| Formula | Symmetry | Functional | Result |
|---|---|---|---|
| TaNbW$_{2}$ | P4/mmm | r2SCAN | mean Bader charge (Ta) 0.68 e; mean Bader charge (Nb) 0.69 e; mean Bader charge (W) -0.69 e |
| ScRh$_{2}$Al | P4/mmm | r2SCAN | colour CIELAB (L*) 75; colour CIELAB (a*) 1; colour CIELAB (b*) 0.00; colour CIELAB (C*) 1 |
| Sr3SbP | P21/c | r2SCAN+rVV10 | energy above hull 43 meV/atom; cohesive energy 3.67 eV/atom; density 4.06 g/cm³; formation energy with spin-orbit coupling -1.234 eV/atom |
| Cu$_{3}$MnSe$_{2}$S$_{2}$ | Cmm2 | r2SCAN | electron density of states mass 6.6 m_e; effective density of conduction states at 300 K 4.3e+20 per cm³; distance to the next conduction band of its spin 0.00 eV; hole mass 0.78 m_e; hole density of states mass 1.3 m_e; effective density of valence states at 300 K 3.9e+19 per cm³ |
| Ti$_{4}$Cr$_{9}$ | R$\bar{3}$m | r2SCAN | electrons per atom (filled shells, Ti 3d) 2.8; band centre from the Fermi level (filled shells, Ti 3d) -1.50 eV; electrons per atom (filled shells, Cr 3d) 5.2; band centre from the Fermi level (filled shells, Cr 3d) -1.75 eV |
| NaCrPaS$_{4}$ | Imma | r2SCAN | formation energy -1.5 eV per atom |
| Rb$_{2}$CoSe$_{2}$ | Ibam | HSE06 | computed band gap 3.3 eV |
| Na$_{2}$Tl$_{2}$PdO$_{6}$ | C2/m | r2SCAN | mean Bader basin volume (Na) 8.7 Å³; mean Bader basin volume (Tl) 16.6 Å³; mean Bader basin volume (Pd) 11.0 Å³; mean Bader basin volume (O) 15.1 Å³ |